| Compound | Case | Functional | Remark | d_min(O–host) [Å] | Number of nearest neighbours of O |
|---|---|---|---|---|---|
| one additional O atom incorporated in an amorphous Ni50Ta50 matrix | strongest binding site per cell, averaged across cells | DFT (r2SCAN) | a most stable site has a host atom moved to another place, and a lower one may have been missed; a learned potential made the glass | 2.08 | 5 |